At the DFT (r2SCAN) level, PbMgSnO3 (No. 62) (no spin) shows a bulk modulus K of 31 GPa.
At the DFT (r2SCAN) level, Sc2Zr (No. 12) (remark: the magnetic order is undecided) shows a magnetic moment of 0.20 μ_B/atom.
At the HSE06, as a correction to r2SCAN+rVV10 level, the (001) surface of CsMg4P3 (P4/mmm) (atoms: as cut, against: water) shows a HSE06 ionization potential of 1.92 eV and an EA (HSE06) of -0.10 eV.
At the DFT (r2SCAN) level, Pt15MoSe16 (No. 42) shows a ΔEf of -0.33 eV per atom.
According to DFT (r2SCAN), ZrCoNi (No. 74) has a bulk modulus K of 165 GPa.
At the DFT (r2SCAN) level, ScRuSn(30-32) (No. 189) shows a surface energy σ of 1.44 J/m^2.
At the r2SCAN, harmonic level, Cd15ZnO16 (Im-3m) (element: Zn) shows a single-axis r.m.s. atomic displacement √⟨u²⟩ of Zn at T = 298 K (r2SCAN meta-GGA) of 0.095 Å.
At the r2SCAN+rVV10 level, Ti3SiN (No. 63) shows a G of 121 GPa and an elastic modulus (E) of 300 GPa.
At the DFT (r2SCAN) level, Mg4Al6O12Se (No. 217) shows a G of 43 GPa and an elastic modulus (E) of 114 GPa.
At the PBE0 level, Ba17SrCa9O27 (No. 156) shows a calculated density of 5.37 g/cc and a ΔE vs. competing phases of 86 meV per atom.
According to DFT (r2SCAN), MgCdSn2As4 (No. 82) has a G of 25 GPa and an elastic modulus (E) of 66 GPa.
At the r2SCAN, against HSE06's band edges level, Lu on Ti's site in Sr2Ti3O8 (C2/m) shows a donor ionization energy of 3.50 eV, a defect acceptor level above the valence band edge of 1.07 eV and an energy separation between the deepest defect level and the nearest band edge of 1.07 eV.